| crystal | space group | case | method | remark | result |
|---|---|---|---|---|---|
| MgZn5S3Se3 | P3m1 | - | SevenNet-0 (machine-learned potential) | - | lowest optical phonon at the zone centre (negative if imaginary) 33.03 cm⁻¹ |
| rhombohedral Au6 Cd1 Se6 Zr1 | R3, rhombohedral | external pressure of 4 GPa | DFT (PBEsol) | - | volume 20.7 Å³ per atom |
| tetragonal Cd2 Cu1 Mn1 | P4/mmm, tetragonal | (001) biaxial strain, ε_∥ = +2.4%, ε_⊥ = 0 | DFT (PBE) | doubtful | energy relative to the unstrained cell 8.868 meV/atom |
| trigonal Hf1 N6 Nb2 Ta3 | P3m1, trigonal | keeping the HfZr₃Nb₂N₆ lattice | DFT (PBE) | - | density of states within about 0.4 eV of the Fermi level 0.417 states/eV per atom |